First-principles data

PBE0-D3(BJ)//ωB97X-D3(BJ) run on gas-phase reaction of RhCl₃ with (CH₃)₂NNH₂ to form Rh(CH₃N(CH₃)NH)Cl₂ by proton transfer and HCl elimination (remark: the same calculation in ωB97M-V missed its lab check on activation energies; the saddle lies below the separated products; a ground state's spin is unsure) finished: activation enthalpy at 298 K relative to the separated reactants on the singlet surface = -148.9 kJ mol⁻¹
PBE0-D3(BJ)//ωB97X-D3(BJ) run on Nb(CH₃O)₅ + CH₃ → Nb(CH₃O)₄(HCHO) + CH₄ (abstraction, gas phase) (remark: the same calculation in ωB97M-V missed its lab check on activation energies) finished: ΔH‡ (298 K, doublet path, vs. separated reactants) = 23.3 kJ mol⁻¹
PW6B95-D3(BJ)//ωB97X-D3(BJ) run on gas-phase conversion of Al(CH₃)₃ to Al(CH₃CH₂O)(CH₃)₂ via protonolysis by CH₃CH₂OH with release of CH₄ (remark: the same calculation in ωB97M-V missed its lab check on activation energies) finished: activation enthalpy at 298 K relative to the separated reactants on the singlet surface = -22.5 kJ mol⁻¹
PBE0-D3(BJ)//ωB97X-D3(BJ) run on the gas-phase protolysis BCl2OH + H2O → BCl(OH)2 + HCl (remark: the same calculation in ωB97M-V missed its lab check on activation energies) finished: activation enthalpy at 298 K relative to the separated reactants on the singlet surface = 34.3 kJ mol⁻¹
PBE0-D3(BJ)//ωB97X-D3(BJ) run on the gas-phase protolysis YCp3 + HCl → YCp2Cl + CpH (remark: the same calculation in ωB97M-V missed its lab check on activation energies) finished: activation enthalpy at 298 K relative to the separated reactants on the singlet surface = -20.9 kJ mol⁻¹
r2SCAN-D4//ωB97X-D3(BJ) run on gas-phase protolysis SiH3N(CH3)2 + CH3CH(CH3)OH → SiH2(N(CH3)2)(OCH(CH3)2) + H2 (remark: the same calculation in ωB97M-V missed its lab check on activation energies) finished: activation enthalpy at 298 K relative to the separated reactants on the singlet surface = 93.7 kJ mol⁻¹
r2SCAN-D4//ωB97X-D3(BJ) run on vapor-phase oxidative addition (OA) step IrCl(CO)₃ + HI → IrHClI(CO)₃ (remark: the same calculation in ωB97M-V missed its lab check on activation energies) finished: activation enthalpy at 298 K relative to the separated reactants on the singlet surface = 6.9 kJ mol⁻¹
PBE0-D3(BJ)//ωB97X-D3(BJ) run on gas-phase ligand metathesis Hf(N(CH₃)₂)4 + Si₂H₆ → HfH(N(CH₃)₂)3 + CH₃N(CH₃)SiH₂SiH₃ (remark: not checked against measurements; the saddle lies below the separated products) finished: activation enthalpy at 298 K relative to the separated reactants on the singlet surface = 10.6 kJ mol⁻¹
ωB97M-V//ωB97X-D3(BJ) run on gas-phase abstraction Al(CH3CH(CH3)O)(CH3)2 + Cl → Al(CH3CH(CH3)O)(CH2)(CH3) + HCl (remark: this method missed its lab check on activation energies; the saddle lies below the separated products) finished: ΔH‡ (298 K, doublet path, vs. separated reactants) = -32.7 kJ mol⁻¹
PW6B95-D3(BJ)//ωB97X-D3(BJ) run on gas-phase conversion of Rh(CH₂CHCH₂)(CO)₂ to RhBr(CO)₂ via protonolysis by HBr with release of CH₃CHCH₂ (remark: the same calculation in ωB97M-V missed its lab check on activation energies) finished: activation enthalpy at 298 K relative to the separated reactants on the singlet surface = 45.3 kJ mol⁻¹
PBE0-D3(BJ)//ωB97X-D3(BJ) run on the gas-phase protolysis SnH3(CH3) + H2 → SnH4 + CH4 (remark: the same calculation in ωB97M-V missed its lab check on activation energies) finished: activation enthalpy at 298 K relative to the separated reactants on the singlet surface = 270.8 kJ mol⁻¹
PBE0-D3(BJ)//ωB97X-D3(BJ) run on the gas-phase abstraction W((CH3)3CN)2(N(CH3)2)2 + H → W((CH3)3CN)2(CH3NCH2)(N(CH3)2) + H2 (remark: the same calculation in ωB97M-V missed its lab check on activation energies) finished: ΔH‡ (298 K, doublet path, vs. separated reactants) = -1.9 kJ mol⁻¹
CCSD(T)//ωB97X-D3(BJ) run on addition MoO₂Br₂(g) + HCOOH(g) → MoO(HCOO)(OH)Br₂(g) (remark: not checked against measurements; its basis overbinds saddles with such heavy atoms, so the barrier is probably too low) finished: activation enthalpy at 298 K relative to the separated reactants on the singlet surface = 26.0 kJ mol⁻¹